Task: estimate the r2SCAN, for the best-conducting or the mean polarisation result for ThTc2Ru2B4 (P42) (wavelength: 633, thickness: 10).
Answer: energy of the lowest plasmon for the best-conducting or the mean polarisation 18.73 eV

Task: estimate the r2SCAN, for the best-conducting or the mean polarisation result for YNi2Ge2 (I4/mmm) (wavelength: 633, thickness: 10).
Answer: energy of the lowest plasmon for the best-conducting or the mean polarisation 17.04 eV